Formula, Symmetry, Functional, Result
Bi₂KCsO₄, "C2, monoclinic", r²SCAN, electric field gradient (EFG) Vzz at cesium nuclei 10.3 ×10²¹ V/m²; asymmetry parameter η of the Cs EFG tensor 0.83; magnitude of the Cs quadrupole coupling constant 0.850 MHz; highest pure quadrupole resonance frequency of cesium 0.169 MHz; electric field gradient (EFG) Vzz at potassium nuclei -2.71 ×10²¹ V/m²; asymmetry parameter η of the K EFG tensor 0.11
TaTiS₄, "C2/m, monoclinic", r²SCAN+rVV10, mean net atomic charge of Ti from Bader analysis 1.79 e; mean net atomic charge of Ta from Bader analysis 2.06 e; mean net atomic charge of S from Bader analysis -0.96 e